First-principles data

According to r2SCAN with HSE06 band edges, a N<sub>O</sub> center in Mg1 O6 Pt3 (space group #65) (Wyckoff 8p, x = 0.21, y = 0.37, z = 0, μ<sub>i</sub> fixed by the competing phases the host would decompose into) has a formation energy with Fermi level in mid gap of 2.09 eV.